Within r2SCAN+rVV10 with HSE06 band edges, the WSe₂(0001)/CuScO₂(101̄0) interface is found to have a valence offset (film less substrate) of 0.631 eV and a conduction offset (film less substrate) of -1.61 eV.

a Pt(100) contact to SrHfO₃(010) was studied in r2SCAN+rVV10 with HSE06 band edges (remark: this method failed a lab check: a barrier's change between two metals on one substrate), where its electron barrier equals 3.23 eV and its hole barrier equals 2.51 eV.